Simulation summary

Ti4GaSn (space group C2/m)
functional: r²SCAN
Fermi-level DOS including spin-orbit effects: 0.57 per eV per atom

Co2ZnSn intermetallic (space group Fm-3m, cubic)
functional: r²SCAN
Fermi-level DOS including spin-orbit effects: 0.40 per eV per atom

TlCoMnSe3 (thallium cobalt manganese selenide) (space group P21/m, monoclinic)
functional: r²SCAN
Fermi-level DOS including spin-orbit effects: 0.18 per eV per atom

LaPd2Sn2 intermetallic (space group P4/nmm, tetragonal)
functional: r²SCAN
Fermi-level DOS including spin-orbit effects: 0.53 per eV per atom

Hf4GaC2Bi (space group P-6m2)
functional: r²SCAN
Fermi-level DOS including spin-orbit effects: 0.26 per eV per atom

La4BiSbSe2 (space group P2/m)
functional: r2SCAN+rVV10
Fermi-level DOS including spin-orbit effects: 0.45 per eV per atom

Ca2Au9Sn intermetallic (space group R-3m, rhombohedral)
functional: r²SCAN
Fermi-level DOS including spin-orbit effects: 0.26 per eV per atom

RbTlNpTe3 (rubidium thallium neptunium telluride) (space group P21/m, monoclinic)
functional: r2SCAN+rVV10
Fermi-level DOS including spin-orbit effects: 0.44 per eV per atom